DFT results

| Compound | Space group | Theory | Lowest optical phonon at the zone centre (negative if imaginary) [cm⁻¹] |
|---|---|---|---|
| Zr3Co2Cu | Cmmm, No. 65 | SevenNet-l3i5 (machine-learned potential) | -51.37 |